Calculated properties

* α-cristobalite SiO2(101) with 4.9 Si-CH3 per nm², C atom (in CO2; bonded to 2 O, and to C of the surface) of reacted CO2 (turned into C2H3O2 (with CH3 from the slab, on Si)), coverage 0.61 per nm²: HSE06 ΔSCF on r2SCAN+rVV10 geometries (remark: its lab check passed, but had no case like this; other products may be lower; less sure, as electrons probably drifted into a level that the hole pulls down) carbon 1s ionisation energy referred to the adsorbate-free surface's vacuum level after calibration against a single measured line 294.31 eV